First-principles data

r²SCAN run on InTi5 (space group P-62m), (10-10) facet, 17.5 Å film finished: mean density of states in a window of roughly ±0.2 eV centred on EF = 1.113 states/eV per atom
DFT-LDA run on CsLi2Sb (space group Pmmn), (100) facet, 14.3 Å film (remark: doubtful: it includes the strain energy of another functional's geometry) finished: surface formation energy = 0.56 J m-2
r²SCAN run on C8Nb3Si5 (space group P3m1), Sb-for-Si substitution (SbSi) (site 5 of 5), 20% Sb finished: average distance from the dopant site to its 4 nearest neighbors = 2.444 angstrom, relative variation of the volume per atom = 11.89 %
HSE06+D3(BJ) run on Ga16TaTe15 (space group P3m1) finished: mean density of states in a window of roughly ±0.4 eV centred on EF = 0.110 states/eV per atom
HSE06+D3(BJ) run on GeBiTe3 (space group P-31m) finished: calculated widest DOS gap near the Fermi level EF = 0.946 eV, calculated energy of the lowest unoccupied state relative to the highest occupied state = 0.946 eV
PBEsol+DMFT run on Li11Nb4O16Pb (space group P2) finished: largest screened d-shell local moment in the paramagnetic phase = 0.823 Bohr magnetons, largest unscreened (instantaneous) d-shell local moment = 1.502 Bohr magnetons
vdW-DF2 run on O4SnV (space group Cmmm) finished: total magnetic moment per atom = 0.17 Bohr magnetons per atom
HSE run on Mg2Cd2SeTe3 (space group R3m) finished: a = 4.533 angstrom, unit-cell parameter c = 44.24 angstrom
GAM run on C4Ta4V (space group I4/m) finished: mean density of states in a window of roughly ±0.4 eV centred on EF = 0.408 states/eV per atom
PET-OMat-S (machine-learned potential) run on AuRh2Y2 (space group P4/mbm), (100) facet, 7.1 Å film finished: surface formation energy = 1.32 J m-2
HSE run on Bi2Sc6Zn (space group P-62m), (10-10) facet, 20.2 Å film (remark: doubtful: it includes the strain energy of another functional's geometry) finished: surface formation energy = 1.06 J m-2
r²SCAN run on ordered Ta0.5Nb0.5C (space group R3m), neutral Nb monovacancy (VNb), 28-atom cell finished: average nearest-neighbor outward relaxation at the defect site = 0.076 angstrom, largest atomic shift in the host crystal = 0.309 angstrom
DFT-LDA run on Cu2Ni4Pt (space group P-1) finished: mean density of states in a window of roughly ±0.4 eV centred on EF = 1.424 states/eV per atom, spin polarization near the Fermi level = -37.75 %, largest local spin magnetic moment μ_spin = 0.462 Bohr magnetons
PBEsol+D3(BJ) run on Al2O7Si2 (space group P2_1/c) (remark: doubtful: it includes the strain energy of another functional's geometry) finished: ΔEf = -2.89 eV atom⁻¹; vs measured: Al2O7Si2 (metakaolinite): formation enthalpy -792.7 kcal/mol (298 K)
GGA-PBEsol run on La4SrTe5 (space group I4/mmm), (100) facet, 4.5 Å film finished: vacuum work function = 2.77 eV
HSE run on Pd2Se3, neutral Se-on-Pd antisite defect (SePd) in a sheet, 20-atom cell, Pd-rich (remark: doubtful: it includes the strain energy of another functional's geometry) finished: E_form = 3.25 eV
r²SCAN run on ordered Cs1.5K0.5S (space group P-4m2), Sr-for-Cs substitution (SrCs) (site 2 of 3), 1 in 12 finished: ΔE_sub = 0.35 eV
DFT-LDA run on Al4GaPt (space group Fddd) (remark: doubtful) finished: mean density of states in a window of roughly ±0.4 eV centred on EF = 0.254 states/eV per atom
vdW-DF-cx run on AsInMg2N4 (space group Pmn2_1) finished: mean atomic volume = 13.3 Å³/atom
r²SCAN run on MnSnSe4 (space group C2/m), sheet, 2 layers finished: largest local spin magnetic moment μ_spin = 3.398 Bohr magnetons
HSE run on As4HfNi4TiZr (space group Pm), Ta-for-Ti substitution (TaTi), 1 in 4 finished: mean density of states in a window of roughly ±0.4 eV centred on EF = 0.247 states/eV per atom
r²SCAN run on In3Ga2As4Sb (space group Cm), neutral F interstitial, 30-atom cell, from the pure elements finished: E_form = -1.46 eV
r²SCAN run on CuPtW (space group P4/nmm), neutral Cu-on-W antisite defect (CuW), 54-atom cell, from the pure elements finished: E_form = 1.08 eV
BEEF-vdW run on Ca6Zn5Sn (space group Immm), neutral C interstitial, 24-atom cell finished: mean density of states in a window of roughly ±0.4 eV centred on EF = 0.523 states/eV per atom
HISS run on ordered In0.2Al0.8P0.8As0.2 (space group R3m), neutral In-on-Al antisite defect (InAl) (site 2 of 4), 40-atom cell finished: calculated widest DOS gap near the Fermi level EF = 2.195 eV, calculated energy of the lowest unoccupied state relative to the highest occupied state = 2.195 eV
r²SCAN+rVV10 run on Co4Ga3Ge (space group R3), Sb-for-Ge substitution (SbGe), 1 in 4 finished: mean density of states in a window of roughly ±0.4 eV centred on EF = 0.525 states/eV per atom, spin polarization near the Fermi level = -53.83 %, total spin magnetic moment of the cell = 12.9 Bohr magnetons, largest local spin magnetic moment μ_spin = 1.148 Bohr magnetons
r²SCAN run on MgLa3Pt2AuIn2 (space group Amm2), Ge substituting for In, 1 in 8 finished: a = 4.175 angstrom, b-axis lattice constant = 13.44 angstrom, unit-cell parameter c = 7.732 angstrom, average distance from the dopant site to its 12 nearest neighbors = 3.217 angstrom, relative variation of the volume per atom = -0.845 %
HSE run on Al4CuNiPt2 (space group Pmmm) finished: calculated VBM–CBM gap = 0.00 eV
PET-MAD-S 1.6 (machine-learned potential) run on BaBiCu (space group P-6m2) finished: frequency of the lowest Γ-point optical mode (negative values denote imaginary frequencies) = 81.25 cm-1
r²SCAN run on Al2GaNi4Y (space group R-3m) (remark: doubtful: the average over energy may be far from the value at the Fermi level itself, and can even change the other way) finished: mean density of states in a window of roughly ±0.4 eV centred on EF = 0.466 states/eV per atom
DFT-LDA run on Zr3N2 (space group C2/m) finished: mean density of states in a window of roughly ±0.4 eV centred on EF = 0.442 states/eV per atom
OFR2 run on C6Hf2Ta3V (space group P3m1) finished: mean density of states in a window of roughly ±0.4 eV centred on EF = 0.305 states/eV per atom